Calculated properties

| crystal | symmetry | case | functional | result |
|---|---|---|---|---|
| hafnium(IV) oxide | - | (100)-oriented film, thickness of about 12 Å, with substitution of the outermost O by Se | HSE06@PBE | electron affinity (EA) 4.40 eV |
| BiAsSeTe2 | R3m | P substituting for Se, 14.3% P | PBE+D3(BJ) | lattice parameter along the a axis 4.099 angstrom; c-axis length 28.76 angstrom; avg. dopant–NN distance (6 neighbors) 2.813 angstrom; volumetric strain based on volume per atom -1.151 % |